Simulation summary

otherwise Cl-covered Si(001)-2×1, reaction F* + H* → HF(g) (recombinative desorption) at the two atoms of one dimer (Si-F and Si-H), 2.36 nm² cell
functional: rev-vdW-DF2//r2SCAN+rVV10
remark: not checked against measurements
reaction energy to the separated products: 2.92 eV
ΔEr to the adsorbed state, before desorption: 2.41 eV
gaseous product desorption energy: 0.51 eV

reaction AlH2(hfac)* → AlH2* + hfac* on Al/Cu-terminated θ-CuAl2(101), hfac: hexafluoroacetylacetonate
functional: optB88-vdW//rev-vdW-DF2
remark: this method puts whole depositions too far uphill; the surface itself rearranges
ΔE of reaction with adsorbates at infinite separation: 0.75 eV

the reaction N2H4* → NH2NH* + H* on Ir(211) precovered with 1.6 (MeCp) per nm², 1.82 nm² cell
functional: RPBE//rev-vdW-DF2
remark: not checked against measurements
ΔE of reaction with adsorbates at infinite separation: -0.65 eV

the reaction Mo((CH3)3CNH)((CH3)3CN)N* → Mo((CH3)3CN)N* + (CH3)3CNH* on Mo/N-terminated β-Mo2N(001)
functional: optB88-vdW//rev-vdW-DF2
remark: this method puts whole depositions too far uphill; the program warned about an electronic state
ΔE of reaction with adsorbates at infinite separation: 0.63 eV